With HSE06, we obtain for orthorhombic HfY2O5 (space group Cmcm) a calculated band gap of 5.81 eV.
With LDA (VWN), we obtain for PtTe (space group R-3m) (-1.2% uniaxial strain along [1-100]) a density of states within about 0.2 eV of the Fermi level of 0.470 states/eV per atom and a mean Fermi velocity of 7.882 10⁵ m/s.
Calculations on cubic IrNbTa2 (space group Fm-3m) with RPA@r2SCAN yield a formation energy of -0.43 eV per atom.
With vdW-DF-cx, we obtain for rhombohedral Au3Ba (space group R-3m) a formation energy of -0.51 eV per atom.